Computed values

At the r2SCAN+rVV10 level, LaInAs (P4/nmm) shows an absorption of a small sphere in water (400 to 700 nm) of 16 μm²/μm³ and an absorption of a small sphere in water (700 to 1350 nm) of 13 μm²/μm³.
At the DFT-r2SCAN level, Pd3PtGe2 (Ibam) shows a mean Bader charge (Pd) of -0.16 e, a mean Bader charge (Pt) of -0.57 e and a mean Bader charge (Ge) of 0.52 e.
According to DFT-r2SCAN, TlRuF6 (R-3m) has a hole mass (in the ab plane) of 2.6 m_e and a hole mass (along c) of 1.6 m_e.
At the DFT-r2SCAN level, Ba2Ag2Zn3 (C2/m) shows an elastic constant (C11) of 56.4 GPa, an elastic constant (C12) of 24.1 GPa, an elastic constant (C13) of 19.6 GPa, an elastic constant (C22) of 67.6 GPa, an elastic constant (C23) of 29.3 GPa and an elastic constant (C33) of 63.3 GPa.
According to DFT-r2SCAN, SrBeAsH (P3m1) has a bulk over shear modulus of 1.22, a longitudinal sound speed of 5.47 km/s, a transverse sound speed of 3.43 km/s, a mean sound speed of 3.78 km/s, a Debye temperature of 443 K and a minimum lattice thermal conductivity of 1.1 W/(m K).
At the DFT-r2SCAN level, La6Ru2Ag (C2/m) shows a mean Bader charge (La) of 0.82 e, a mean Bader charge (Ru) of -1.61 e and a mean Bader charge (Ag) of -1.70 e.
At the DFT-HSE06 level, K4EuGe2Se6 (C2) shows a calculated band gap of 2.09 eV.
At the r2SCAN with spin–orbit coupling level, K4Mg3VF12 (Im-3m) shows an orbital moments (spins along a, V) of -0.025 μB.